a-In-Ga-O (cation ratio In:Ga = 1:5), Ga atom (with a share of the trapped electrons; neighbours O at 1.85, 1.86 and 1.87 Å; nearest metal In at 2.48 Å; 4.38 Å from the defect) at interstitial H (charge -1; as a hydroxyl; nearest metals Ga at 2.3 Å, Ga at 2.4 Å, In at 2.6 Å, Ga at 2.8 Å and Ga at 3.0 Å)
functional: r2SCAN ΔSCF
remark: not checked against measurements; a learned potential made the glass; metals trap two of the electrons, and in HSE06 such forms are almost never as stable as charge +1; without the cell's charged background, about 0.2 eV higher per unit of positive charge
ΔBE(Ga 2p) relative to the Ga mean in the defect-free film: -0.64 eV

amorphous mixed oxide of indium, gallium and zinc in the atomic proportions 1:1:2, Ga atom (neighbours O at 1.85, 1.86 and 1.86 Å; H at 1.58 Å; nearest metal Zn at 2.89 Å; 1.58 Å from the defect) at interstitial H (charge -1; as H on metal; nearest metals Ga at 1.6 Å, Zn at 2.1 Å, Zn at 3.0 Å, In at 3.2 Å and Zn at 3.3 Å)
functional: r2SCAN ΔSCF
remark: not checked against measurements; a learned potential made the glass; usually not the lowest form at this charge; includes a lasting rearrangement of the glass; without the cell's charged background, about 0.2 eV higher per unit of positive charge
ΔBE(Ga 2p) relative to the Ga mean in the defect-free film: -0.18 eV

low-density amorphous structure of InGaZnO₄ at 5.53 grams per cubic centimetre, Ga atom (neighbours O at 1.82, 1.84 and 1.87 Å; H at 1.62 Å; nearest metal Ga at 3.06 Å; 1.62 Å from the defect) at an O vacancy holding two H (charge +2; as one H on metal and a hydroxyl; the missing O was bonded to 3 In and 1 Ga; nearest metals Ga at 1.9 Å, In at 2.3 Å, In at 2.4 Å, In at 2.6 Å and In at 3.5 Å)
functional: LAK ΔSCF on r2SCAN geometries
remark: not checked against measurements; a learned potential made the glass; includes a lasting rearrangement of the glass; without the cell's charged background, about 0.2 eV higher per unit of positive charge
ΔBE(Ga 2p) relative to the Ga mean in the defect-free film: 0.37 eV

β-Ga2O3 in C2/m, Ca on Ga's site, charge -1, on the Ga site with 6 O at 1.94 to 2.07 Å, atom: Ga with 6 O at 1.89 to 2.07 Å, 3.1 Å from the defect
functional: r2SCAN ΔSCF
remark: such values missed their lab check, which had only other elements
Ga 2p XPS chemical shift vs. the equivalent site in the defect-free crystal: -0.51 eV
Ga 2p binding energy minus its site-averaged value in the defect-free lattice: -0.55 eV
Ga 2p initial-state CLS vs. the equivalent site in defect-free bulk: -0.50 eV
screening contribution to the Ga 2p binding-energy shift with respect to the corresponding site in the pristine crystal: -0.01 eV

amorphous mixed oxide of indium, gallium and zinc in the atomic proportions 10:1:1, Ga atom (neighbours O at 1.79, 1.85, 1.85 and 1.87 Å; nearest metal In at 3.07 Å), quenched structure 2, no defects
functional: HSE06 ΔSCF on r2SCAN geometries
remark: not checked against measurements; a learned potential made the glass
ΔBE(Ga 2p) relative to the Ga mean in the defect-free film: -0.08 eV

SiO₂ on polar GaN surfaces, Ga atom (bonded to 1 H at 1.78 Å and 4 N at 1.98 to 2.02 Å; bonded to the added H; 4.0 Å into the GaN from the interface at the N face (000-1) of GaN) at interstitial H (charge -1; 4.6 Å into the GaN from the interface at the N face (000-1) of GaN) in a stack
functional: HSE06 ΔSCF
remark: atoms' shifts narrowly missed their lab check; one small model of the interface
Ga 2p BE shift (reference: mean line position inside defect-free GaN): -0.60 eV

amorphous In-Ga oxide (In:Ga = 1:1), Ga atom (with a share of the trapped electrons; neighbours O at 1.89, 1.93 and 1.96 Å; nearest metal In at 2.77 Å; 1.69 Å from the defect) at an O vacancy holding one H (charge -1; as H on metal; the missing O was bonded to 3 In and 1 Ga; nearest metals Ga at 1.7 Å, In at 1.8 Å, In at 2.5 Å, Ga at 3.6 Å and Ga at 3.7 Å)
functional: r2SCAN ΔSCF
remark: not checked against measurements; a learned potential made the glass; metals trap two of the electrons, and in HSE06 such forms are almost never as stable as charge +1; without the cell's charged background, about 0.2 eV higher per unit of positive charge
ΔBE(Ga 2p) relative to the Ga mean in the defect-free film: -0.47 eV

amorphous Ga-Zn oxide (Ga:Zn = 5:1), Ga atom (neighbours O at 1.94, 1.94, 1.97 and 2.11 Å; H at 1.55 Å; nearest metal Ga at 2.88 Å; 1.55 Å from the defect) at interstitial H (charge -1; as H on metal; nearest metals Ga at 1.6 Å, Ga at 2.4 Å, Ga at 2.9 Å, Ga at 3.0 Å and Zn at 3.1 Å)
functional: LAK ΔSCF on r2SCAN geometries
remark: not checked against measurements; a learned potential made the glass; usually not the lowest form at this charge; without the cell's charged background, about 0.2 eV higher per unit of positive charge
ΔBE(Ga 2p) relative to the Ga mean in the defect-free film: -0.23 eV

wurtzite GaN in P63mc, O on N's site next to interstitial H, charge 0, atom: Ga with 1 O at 1.92 Å and 3 N at 1.92 to 1.94 Å, 1.9 Å from the defect
functional: PBEsol ΔSCF on r2SCAN geometries
remark: such values missed their lab check, which had only other elements
ΔBE(Ga 2p) vs. defect-free bulk: 0.30 eV

amorphous In-Ga-Zn oxide (In:Ga:Zn = 4:2:3), Ga atom (neighbours O at 1.82, 1.83, 1.84 and 1.89 Å; nearest metal Ga at 3.04 Å), defect-free, quenched sample 4
functional: LAK ΔSCF on r2SCAN geometries
remark: not checked against measurements; a learned potential made the glass
ΔBE(Ga 2p) relative to the Ga mean in the defect-free film: -0.13 eV

amorphous mixed oxide of indium, gallium and zinc in the atomic proportions 1:4:1, metal with a share of the trapped electrons at an O vacancy (charge 0)
functional: HSE06 ΔSCF on r2SCAN geometries
remark: not checked against measurements; a learned potential made the glass; some sites include a lasting rearrangement of the glass
Ga 2p XPS binding-energy shift from the element's average in the defect-free film (mean over 13 Ga-occupied sites): -0.29 eV
lower end of the range of Ga 2p binding-energy shifts ΔEb at 13 Ga sites (zero at the Ga mean of the film without defects): -0.99 eV
highest gallium 2p binding-energy shift among the 13 sites occupied by gallium, with that element's mean in the defect-free film taken as zero: 0.15 eV
1-standard-deviation spread of the Ga 2p XPS chemical shift over the 13 sites at which that atom is gallium: 0.28 eV
ΔEB(Ga 2p) relative to the Ga average in the defect-free film (mean of the 9 sites coordinated to 3 O): -0.27 eV
ΔEB(Ga 2p) relative to the Ga average in the defect-free film (mean of the 4 sites coordinated to 4 O): -0.33 eV

amorphous mixed oxide of indium, gallium and zinc in the atomic proportions 1:3:2, Ga atom (neighbours O at 1.81, 1.82, 1.87 and 1.91 Å; nearest metal Zn at 3.08 Å; 2.39 Å from the defect) at interstitial H (charge +1; as a hydroxyl; nearest metals Ga at 2.4 Å, Zn at 2.5 Å, Ga at 2.9 Å, In at 3.0 Å and In at 3.0 Å)
functional: HSE06 ΔSCF on r2SCAN geometries
remark: not checked against measurements; a learned potential made the glass; without the cell's charged background, about 0.2 eV higher per unit of positive charge
ΔBE(Ga 2p) relative to the Ga mean in the defect-free film: 0.54 eV

amorphous mixed oxide of indium, gallium and zinc in the atomic proportions 2:2:1, Ga atom (neighbours O at 1.84, 1.86, 1.88, 2.00 and 2.24 Å; nearest metal In at 2.83 Å), quenched structure 1, no defects
functional: r2SCAN ΔSCF
remark: not checked against measurements; a learned potential made the glass
ΔBE(Ga 2p) relative to the Ga mean in the defect-free film: -0.08 eV

amorphous Ga-Zn oxide (Ga:Zn = 2:1), Ga atom (neighbours O at 1.82, 1.86 and 1.86 Å; H at 1.68 Å; nearest metal Zn at 2.91 Å; 1.68 Å from the defect) at an O vacancy holding one H (charge -1; as H on metal; the missing O was bonded to 3 Ga; nearest metals Ga at 1.9 Å, Ga at 1.9 Å, Ga at 2.3 Å, Zn at 3.2 Å and Ga at 3.3 Å)
functional: r2SCAN ΔSCF
remark: not checked against measurements; a learned potential made the glass; metals trap two of the electrons, and in HSE06 such forms are almost never as stable as charge +1; without the cell's charged background, about 0.2 eV higher per unit of positive charge
ΔBE(Ga 2p) relative to the Ga mean in the defect-free film: -0.14 eV

amorphous mixed oxide of indium, gallium and zinc in the atomic proportions 1:2:1, Ga atom (neighbours O at 1.79, 1.86, 1.86 and 1.90 Å; nearest metal In at 3.11 Å), quenched structure 1, no defects
functional: LAK ΔSCF on r2SCAN geometries
remark: not checked against measurements; a learned potential made the glass
ΔBE(Ga 2p) relative to the Ga mean in the defect-free film: 0.01 eV

a-Ga-Zn-O (cation ratio Ga:Zn = 1:1), Ga atom (with a share of the trapped electrons; neighbours O at 1.88, 1.90 and 1.94 Å; nearest metal Ga at 2.36 Å; 1.5 Å from the defect) at an O vacancy (charge 0; the missing O was bonded to 3 Ga; nearest metals Ga at 1.5 Å, Ga at 1.7 Å, Ga at 2.7 Å, Zn at 3.1 Å and Zn at 3.2 Å)
functional: LAK ΔSCF on r2SCAN geometries
remark: not checked against measurements; a learned potential made the glass
ΔBE(Ga 2p) relative to the Ga mean in the defect-free film: -0.31 eV

amorphous In-Ga-Zn oxide (In:Ga:Zn = 4:1:1), Ga atom (neighbours O at 1.79, 1.84, 1.85 and 1.92 Å; nearest metal In at 3.00 Å), defect-free, quenched sample 2
functional: r2SCAN ΔSCF
remark: not checked against measurements; a learned potential made the glass
ΔBE(Ga 2p) relative to the Ga mean in the defect-free film: -0.15 eV

pseudomorphic Al0.25Ga0.75N on GaN(0001), Ga atom (bonded to 3 N at 1.93 to 1.94 Å; 2.0 Å from the defect's centre; 1.6 Å into the GaN from the interface at the N face (000-1) of GaN) at an N vacancy (charge +1; 0.9 Å into the GaN from the interface at the N face (000-1) of GaN) in a stack
functional: PBEsol ΔSCF on HSE06 geometries
remark: atoms' shifts narrowly missed their lab check; one small model of the interface; the alloy is an ordered stand-in
Ga 2p BE shift (reference: mean line position inside defect-free GaN): 0.44 eV
ΔE_init(Ga 2p) relative to the mean binding energy inside defect-free GaN: 0.83 eV
Ga 2p core-level shift due to final-state screening, measured from the interior average of the GaN with the defect absent: -0.39 eV

a-SiO₂/a-InGaZnO₄ stack, Ga atom (bonded to 4 O at 1.81 to 1.93 Å; 3.2 Å from the defect's centre; 3.6 Å into the amorphous InGaZnO4 from the interface) at an O vacancy (charge +2; 1.3 Å into the amorphous InGaZnO4 from the interface) in a stack
functional: PBEsol ΔSCF on HSE06 geometries
remark: atoms' shifts narrowly missed their lab check; one small model of the interface; includes a wider rearrangement of the stack; atoms move off their sites
Ga 2p XPS peak shift toward higher binding energy from the average position inside the amorphous InGaZnO₄ before the defect is introduced: 0.36 eV
initial-state contribution to the Ga 2p core-level shift relative to the mean line position inside defect-free amorphous InGaZnO₄: 0.37 eV
core-hole screening part of the gallium 2p XPS peak shift from the mean position inside the defect-free amorphous InGaZnO₄ layer: -0.01 eV

amorphous In-Ga-Zn oxide (In:Ga:Zn = 2:3:1), Ga atom (neighbours O at 1.87, 1.89, 1.91, 1.93 and 2.00 Å; nearest metal Ga at 2.84 Å; 2.24 Å from the defect) at an O vacancy (charge +2; the missing O was bonded to 1 In and 2 Ga; nearest metals In at 2.2 Å, Ga at 2.2 Å, Ga at 2.3 Å, In at 3.4 Å and Zn at 3.4 Å)
functional: HSE06 ΔSCF on r2SCAN geometries
remark: not checked against measurements; a learned potential made the glass; without the cell's charged background, about 0.2 eV higher per unit of positive charge
ΔBE(Ga 2p) relative to the Ga mean in the defect-free film: 0.49 eV

amorphous mixed oxide of indium, gallium and zinc in the atomic proportions 1:3:6, Ga atom (with a share of the trapped electrons; neighbours O at 1.91, 1.92 and 1.96 Å; nearest metal Zn at 2.49 Å; 1.54 Å from the defect) at an O vacancy holding one H (charge -1; as H on metal; the missing O was bonded to 1 Ga and 2 Zn; nearest metals Ga at 1.5 Å, Zn at 1.7 Å, Zn at 1.8 Å, Zn at 2.7 Å and Ga at 3.3 Å)
functional: r2SCAN ΔSCF
remark: not checked against measurements; a learned potential made the glass; metals trap two of the electrons, and in HSE06 such forms are almost never as stable as charge +1; without the cell's charged background, about 0.2 eV higher per unit of positive charge
ΔBE(Ga 2p) relative to the Ga mean in the defect-free film: -0.48 eV

amorphous In-Ga-Zn oxide (In:Ga:Zn = 5:1:6), Ga atom (with a share of the trapped electrons; neighbours O at 1.86, 1.89 and 1.90 Å; nearest metal In at 2.59 Å; 1.49 Å from the defect) at an O vacancy (charge 0; the missing O was bonded to 2 In and 1 Ga; nearest metals Ga at 1.5 Å, In at 1.8 Å, Zn at 3.2 Å, In at 3.3 Å and Zn at 3.4 Å)
functional: HSE06 ΔSCF on r2SCAN geometries
remark: not checked against measurements; a learned potential made the glass; includes a lasting rearrangement of the glass
ΔBE(Ga 2p) relative to the Ga mean in the defect-free film: -0.44 eV